Task: estimate the HSE06 result for the O-B pair (O_{i}–B_{C}) in 4H-SiC (4H polytype, charge +2, spin 1/2, on the quasi-cubic site of C, about Cs symmetry, nucleus: Si with 3 C at 1.84 to 1.86 Å and 1 B at 1.96 Å, 1.96 Å from the atom with the most spin, mean of 2 alike) (remark: the isotropic part lacks core polarization).
Answer: eigenvalue of A(²⁹Si) closest to zero 8.20 MHz, intermediate-magnitude principal value of the ²⁹Si hyperfine tensor 8.33 MHz and ²⁹Si HF tensor principal value A_ii (largest in magnitude) -53.9 MHz